With PET-OMat-S (machine-learned potential), we obtain for ZrAl3-type Pd3In (space group I4/mmm) (+2% uniaxial strain along [001]) a volume of 16 Å³/atom.
With r²SCAN, we obtain for hexagonal MgZnSSe (space group P63mc, No. 186) (pressure: 2 GPa) a volume of 22 Å³/atom.